At the PBEsol+DMFT at 600 K level, orthorhombic NaMnO2 shows a minimum of the magnetic-ion character at the VBM and at the CBM (DMFT, 0 if gapless or if the gap is set by a wide band) of 67 %. According to r2SCAN meta-GGA, quadruple perovskite EuCu3Fe4O12 has a ΔHf of -1.51 eV per atom.